At the PBEsol level, the (11-20) surface plane of trigonal Hf<sub>2</sub>ZrSiC<sub>4</sub> (space group P3m1, No. 156) (d<sub>slab</sub> = 3.5 Å) shows a calculated band gap of 1.0 eV.

According to r2SCAN, HfZrV4 (space group F-43m) has a density of states within about 0.4 eV of the Fermi level of 2.015 states/eV per atom.

According to LAK, the (100) surface plane of monoclinic Pb<sub>2</sub>HgS<sub>3</sub> (space group C2/m, No. 12) (d<sub>slab</sub> = 12.0 Å) has a calculated band gap of 1.5 eV.

At the TASK level, the (101) surface of Nb2Si (space group I4/mcm) (3.9 Å film) shows a density of states within about 0.2 eV of the Fermi level of 0.735 states/eV per atom.

At the r2SCAN level, a neutral vacancy on the zinc sublattice (VZn) (next to 8 Hf, 2 Mn and 4 Zn) in orthorhombic Hf<sub>6</sub>MnZn<sub>5</sub> (space group Immm, No. 71) (24-atom cell, μ<sub>i</sub> = μ<sub>i</sub>(pure element)) shows a formation energy of 1.9 eV.

According to r2SCAN, the neutral oxygen interstitial (O<sub>i</sub>) in rhombohedral CaMg<sub>3</sub>Bi<sub>3</sub> (space group R-3, No. 148) (28-atom cell, μ<sub>i</sub> = μ<sub>i</sub>(pure element)) (remark: doubtful: it includes the strain energy of another functional's geometry) has a formation energy of -3.8 eV.

According to MS1, neutral aluminum on the chromium site (AlCr) in tetragonal CrPt<sub>2</sub>Al (space group P4/mmm, No. 123) (cell size N<sub>atoms</sub> = 32) has a density of states within about 0.4 eV of the Fermi level of 0.424 states/eV per atom, a spin polarisation near the Fermi level of 33.07 %, a net spin moment of the cell of 26.77 μB and a largest spin moment on one atom of 3.426 μB.

At the SevenNet-l3i5 (machine-learned potential) level, orthorhombic AuCu<sub>4</sub>MgZn<sub>3</sub> (space group Fmm2, No. 42) shows a transverse speed of sound in a polycrystal of 1.517 km/s and an elastic Debye temperature of 212.1 K.

At the HSE06 level, the (100) surface plane of orthorhombic NaSr<sub>3</sub>Sb<sub>2</sub>H (space group Immm, No. 71) (d<sub>slab</sub> = 4.7 Å) shows a calculated smallest direct gap of 1.416 eV.

According to r²SCAN+SOC, a zinc substitutional on indium (ZnIn) in trigonal LaNiIn (space group P31m, No. 157) (1 of 9 replaced) (remark: doubtful: it includes the strain energy of another functional's geometry) has a substitution energy of 0.6 eV.

According to r²SCAN+SOC, the (001) surface of TaV2Si6 (space group C222) (6.4 Å film) has a surface energy of 2.3 J/m².

At the HSE06+D3(BJ) level, a neutral vacancy on the platinum sublattice (VPt) (next to 2 S, 2 Se and 2 Te) in triclinic Pt<sub>5</sub>S<sub>4</sub>Se<sub>3</sub>Te<sub>3</sub> (space group P1, No. 1) (cell size N<sub>atoms</sub> = 30) (remark: doubtful: the cell, or its vacuum, may be too small for this result) shows a density of states within about 0.4 eV of the Fermi level of 0.134 states/eV per atom.